Calculated properties

According to DFT-r2SCAN, SnPb$_{2}$Ge$_{8}$Si$_{3}$ [Cm, no. 8] (remark: doubtful: it includes the strain energy of another functional's geometry) has a mixing energy relative to Sn$_{3}$Ge$_{8}$Si$_{3}$ and Pb$_{3}$Ge$_{8}$Si$_{3}$ in the Cm structure of 11.84 meV/atom.